DFT results

formula, symmetry, functional, bulk modulus −V(∂P/∂V) [GPa]
Ho(OH)₂Cl, P2₁/m, r2SCAN+rVV10, 53.5